First-principles data

1. formation of 2 NH2* from N2H4* on Ru(0001) with acac preadsorbed at an areal density of 1.9 nm⁻², 1.59 nm² cell, acac: acetylacetonate: rev-vdW-DF2 (remark: this method missed its lab check on clean surfaces' barriers; the clean surface's cell may differ in width) change in transition-state energy from the clean surface, with both energies relative to the gas -0.22 eV